Simulation summary

Task: estimate the LDA on r²SCAN+rVV10 geometries result for a zero-bias MIM junction of FE Hf₀.₅Zr₀.₅O₂(111) (Pca2_1) with Ru(0001) on both sides (6 cation planes thick, ordered alloy, hcp Ru strained to fit the film, abrupt single-domain model, polarization counted from cubic fluorite, polarized from bottom to top, with one added H atom just under cation plane 2 from the bottom (by its place in the cubic fluorite), one per 45 Å², neutral cell) (remark: not checked against measurements).
Answer: formation energy of the added H (relative to H2 at 0 K, uncorrected) 0.21 eV